Within LDA, boron-doped zinc blende Ga0.75Sc0.25N, 16.7 at.% on the cation sublattice (stress-free, one quasi-random Ga28Sc12B8N48 cell) (remark: not checked against measurements) is found to have an energy above the wurtzite phase of 33.9 meV per formula unit.
Within PBE0-D3(BJ)//ωB97X-D3(BJ), the gas-phase dissociative electron attachment e⁻ + Rh(EtCp) → Rh + EtCp⁻ (remark: not checked against measurements; a ground state's spin is unsure; an atom's spin-orbit lowering may be too small) is found to have a thermochemical threshold at 0 K of 1.39 eV.
Within transition-state theory on ωB97M-V//PBE0-D3(BJ), the gas-phase reaction La(OtBu)3 → La(OH)(OtBu)2 + Me2C=CH2 (remark: not checked against measurements) is found to have a log10 of the HPL rate constant k∞ in s⁻¹ at 200 °C of -16.6, a log10 of the HPL rate constant k∞ in s⁻¹ at 300 °C of -11.3 and a log10 of the HPL rate constant k∞ in s⁻¹ at 400 °C of -7.6.
Within r²SCAN, a Ga atom (bonded to 5 O; to 4 O without the defect; 3.25 Å from the defect) at interstitial H (charge +1; as a hydroxyl; nearest metals Zn at 2.5 Å, Zn at 2.5 Å, In at 2.7 Å, Zn at 2.7 Å and In at 3.0 Å) in amorphous 2:1:3 indium-gallium-zinc oxide (remark: not checked against measurements; a learned potential made the glass; without the cell's charged background, about 0.2 eV higher per unit of positive charge; with the core hole its sign may differ) is found to have an initial-state Ga 1s core-level shift (CLS) from the mean Ga binding energy in the defect-free film of 0.04 eV and an initial-state ΔBE(Ga 1s) vs. the same atom without the defect of -0.09 eV.
Within HSE06 on r²SCAN geometries, an O atom (bonded to 1 In and 2 Ga; to 1 In, 2 Ga and 1 Zn without the defect; 2.75 Å from the defect) at an O vacancy holding two H (charge 0; as two H on metals; the missing O was bonded to 1 In, 1 Ga and 1 Zn; nearest metals Ga at 1.9 Å, Zn at 2.3 Å, In at 2.5 Å, Ga at 2.8 Å and Ga at 3.1 Å) in amorphous InGaZnO4 (remark: such values missed their lab check; a learned potential made the glass; includes a lasting rearrangement of the glass) is found to have a ¹⁷O QCC (C_Q) of 3.48 MHz.
A Ga atom (bonded to 4 O; 3.26 Å from the defect) at interstitial H (charge +1; as a hydroxyl; nearest metals Ga at 2.4 Å, Ga at 2.5 Å, Ga at 2.8 Å, Ga at 3.3 Å and Ga at 3.3 Å) in non-crystalline Ga2O3 was studied in r²SCAN (remark: such values missed their lab check; a learned potential made the glass; includes a lasting rearrangement of the glass), where its ⁷¹Ga quadrupole coupling C_Q (eQV_zz/h) equals -19.6 MHz and its asymmetry parameter of the nuclear quadrupole interaction equals 0.47.
Within HSE06, a complex of fluorine substituting for oxygen and a hydrogen interstitial in monoclinic ZrO2 (charge +1, spin 1/2, on the O site with 3 Zr at a mean 2.09 Å, about C1 symmetry, nucleus: O with 4 Zr at 2.11 to 2.31 Å, 2.11 Å from the atom with the most spin) (remark: this charge is never the stable one) is found to have a ¹⁷O principal hyperfine coupling constant (smallest in magnitude) of 6.32 MHz, a principal component of A(¹⁷O) with the second-largest magnitude of 8.58 MHz, an oxygen-17 hyperfine interaction tensor eigenvalue farthest from zero of -14.9 MHz and a core spin-polarisation contribution to A_iso(¹⁷O) of 3.96 MHz.
the reaction H2O* + O* → 2 OH* on Al-terminated RuAl(100) precovered with 20.5 O per nm² (1.07 nm² cell) was studied in optB88-vdW//rev-vdW-DF2 (remark: not checked against measurements; the surface itself rearranges; an adsorbed state may be short-lived; the layer rearranges into a higher form than its reference, and a lower one may exist; the layer has a lower arrangement that the search missed; may include a further rebuilding of the surface), where its reaction energy at infinite separation of the adsorbed species equals -2.68 eV.
Within transition-state theory on r²SCAN+rVV10, the reaction HfCp(NMe2)3 → Hf(C5H5)(NMe2)2* + NMe2* (HfCp(NMe2)3 = (cyclopentadienyl)tris(dimethylamido)hafnium) at a full inhibitor layer of methanethiol (bound by MeSH → CH3S* + ½ H2; 6.3 per nm²), less one molecule per cell, on bare ruthenium(0001) (1.57 nm² cell, gas at 10 Pa) (remark: not checked against measurements; the inhibitors move aside, over an unknown barrier; the product can fall back, so it assumes a further step that takes 1 s; with estimated vibrations) is found to have a log10(r_net / s⁻¹) per site at 150 °C, competing reactions neglected of -33.8, a log10(r_net / s⁻¹) per site at 250 °C, competing reactions neglected of -31.2 and a log10(r_net / s⁻¹) per site at 350 °C, competing reactions neglected of -29.5.
Within HSE06 on r²SCAN geometries, an O atom (bonded to 2 Ga and 2 Zn; 3.13 Å from the defect) at interstitial H (charge -1; as H on metal; nearest metals Ga at 1.5 Å, Zn at 2.2 Å, Zn at 2.3 Å, Zn at 2.9 Å and Zn at 3.4 Å) in amorphous Ga-Zn oxide (Ga:Zn = 1:2) (remark: such values missed their lab check; a learned potential made the glass; usually not the lowest form at this charge) is found to have a ¹⁷O QCC (C_Q) of 2.81 MHz.
the reaction Mo(PhEt)2* → Mo(PhEt)* + PhEt* on Mo(110) (PhEt: ethylbenzene) was studied in harmonic transition-state theory on RPBE//rev-vdW-DF2 (remark: the path may rise further; only an estimate, as no saddle converged), where its log10 of the reverse rate constant in s⁻¹ at 300 °C, per site at unit coverages equals -20.1 and its common logarithm of the reaction probability per molecule striking the surface from the gas at 300 °C equals -16.8.
Within DD-r²SCAN, a substitutional magnesium atom in Si (net spin 1 μB at charge -1 and 0 μB at charge -2) is found to have a mass-weighted displacement ΔQ between charge states -1 and -2 of 1.29 amu^½ Å and a largest single-atom relaxation between charge states -1 and -2 of 0.13 Å.
Titanium substituting for aluminum in ordered Ga0.125Al0.875N (Cm) (an ordered alloy, on the 4b site with 4 N neighbours at a mean 1.89 Å, with the pure elements as reservoirs) was studied in HSE06 (remark: a hybrid suits this metal reservoir poorly; not checked against measurements), where its energy of defect formation with the Fermi level at the gap centre equals 0.26 eV, its defect charge state q (EF at midgap) equals 1 e, its formation energy at the VBM for charge state +1 equals -2.36 eV, its formation energy at the VBM for charge state 0 equals 1.15 eV and its formation energy at the VBM for charge state -1 equals 6.03 eV.
Within HSE06 ΔSCF on r²SCAN+rVV10 geometries, a surface Hf atom (bonded to 5 O, and to 2 O of the adsorbate; 1.1 Å below the adsorbate-free surface's top heavy atom) beside reacted acetic acid (split into C2H3O (on Hf and O) and OH (on Hf)) on pristine (001) facet of m-HfO2 (coverage 0.95 per nm²) (remark: its lab check passed, but had no case like this; the surface is metastable, as it has a lower form; its calibration, in a metal, may not carry over; other products may be lower; less sure for a transition metal in a compound) is found to have an EB(Hf 4f7/2) (adsorbate-free surface E_vac = 0, calibrated to one experimental line) of 22.25 eV.
Within ωB97M-V/C-PCM//B3LYP-D4, the aqueous cleavage of the W-O bond of WO2(OH)-OWO2OH (a cluster model of WO3) by HCl (3 further explicit waters, etchant at 1 mol/L, its parts already together, a path on which the metal first binds the new group) (remark: this method missed its lab check; rough, as its top isn't a saddle; the metal has fewer neighbors than in many solids, so may react far more easily than its film; the metal may hold too few waters; ωB97M-V's barriers on metals are below measured ones; forms with a further bridge, which can be much lower, were left out) is found to have a largest free energy barrier at 25 °C measured from the reactants or any preceding minimum of 60.9 kJ/mol and a base-10 logarithm of the per-bond Eyring rate in s⁻¹ at 25 °C and a pre-associated etchant concentration of 1 mol L⁻¹ of 2.1.
Within scalar-relativistic CCSD(T), an isolated pair of neutral Na and Ru atoms (lowest electronic state found, classical scattering by the repulsive part of the potential, by centre-of-mass energy) (remark: not checked against measurements) is found to have a momentum-transfer cross section at 100 eV of 3.39 Å², a momentum-transfer cross section at 300 eV of 1.96 Å², a momentum-transfer cross section at 1000 eV of 0.969 Å² and a momentum-transfer cross section at 3000 eV of 0.459 Å².
Within r²SCAN with HSE06 band edges, Cl on P's site in zinc-blende GaP (F-43m) (remark: a charge may not be stable) is found to have a (1-/2-) charge transition level above the VBM of 2.25 eV and a (1-/2-) charge transition level below the CBM of 0.01 eV.
The reaction N-H* + HfCl4 → N-HfCl3* + HCl at a full inhibitor layer of 1,2,4-triazole (bound by triazole + NH2* → C2H2N3* + NH3; 3.4 per nm²), less one molecule per cell, on amorphous Si3N4 film surface with NH2 and NH site densities of 4.3 and 4.3 nm⁻², respectively (1.16 nm² cell) was studied in ωB97M-V//r²SCAN+rVV10 (remark: not checked against measurements; its edge-sharing tetrahedra may be unusually reactive; one patch of a glass that a learned potential made; the slab has a lower form), where its reaction energy to the adsorbed products, relative to the separated reactants equals 0.11 eV and its E(separated products) − E(separated reactants) equals 0.39 eV.
Within PBEsol ΔSCF on r²SCAN+rVV10 geometries, a surface Al atom (bonded to 9 Al, and to Ga of the adsorbate; 0.1 Å above the adsorbate-free surface's top heavy atom; one of 2 alike) beside reacted GaMe3 (split into C2H6Ga (on Al) and CH3 (on Al)) on clean (111) surface of aluminum (coverage 0.91 per nm²) (remark: its lab check passed, but had no case like this; other products may be lower) is found to have an Al 2p3/2 BE (vs. EF, one-point calibration to experiment) of 72.56 eV and an Al 2p3/2 CLS relative to the substrate component of -0.08 eV.
Within PBEsol on HSE06 geometries, an N dangling bond (backed by two Si) with added F (charge 0; at the interface; nearest its centre are F at 0.7 Å, N at 0.7 Å and Si at 2.0 Å) in a stack of Si3N4 on Si(001) (remark: atoms' shifts narrowly missed their lab check; one small model of the interface) is found to have an initial-state shift in the 1s binding energy of one nitrogen atom caused by the defect centered 3.0 Å away of -0.03 eV, a change in Si 2p binding energy on introducing the defect (initial-state model, 2-atom average at 3.1 Å from the defect centre) of 0.02 eV, an initial-state shift in the 1s binding energy of one nitrogen atom caused by the defect centered 3.1 Å away of 0.09 eV, an initial-state shift in the 1s binding energy of one nitrogen atom caused by the defect centered 3.2 Å away of 0.20 eV, a defect-induced Si 2p BE shift without final-state effects (mean of 2 atoms 3.2 Å from the defect center, lower signed value of the 2 site types there) of -0.10 eV and a change in Si 2p binding energy on introducing the defect (initial-state model, single atom, higher in value of 2 kinds of site 3.2 Å from the defect centre) of 0.03 eV.
an extra Al atom in porous OSG (SiCOH) with CH3:Si = 2:3 (charge 0, mean over cells' lowest sites) was studied in PBEsol on r²SCAN geometries (remark: not checked against measurements; the glass is a bond-switching model), where its insertion energy relative to bulk Al equals 2.31 eV and its solution energy (atomic Al reference) equals -1.50 eV.
Within rev-vdW-DF2, CN adsorbed on Rh(211) (1.07 nm² cell) (remark: the surface itself rearranges; may be far too high, as forms that rebuild the surface were set aside) is found to have a surface work function at 12.2 adsorbates/nm² of 8.65 eV and a q_Bader per adsorbate (average, 12.2 nm⁻²) of -0.42 e.
Within PBE0-D3(BJ)//ωB97X-D3(BJ), the gas-phase ion-pair formation e⁻ + CH3CCl3 → CCl3CH2⁺ (rearranged) + H⁻ + e⁻ (parent molecule: 1,1,1-trichloroethane) (remark: not checked against measurements) is found to have a thermochemical threshold at 0 K of 11.22 eV.
Within PBEsol ΔSCF on r²SCAN geometries, sodium substituting for aluminum in AlN (charge -2, atom: N with 3 Al at 1.80 to 1.81 Å and 1 Na at 2.17 Å, 2.2 Å from the defect) (remark: such values missed their lab check) is found to have a ΔBE(N 1s) vs. defect-free bulk of -2.19 eV.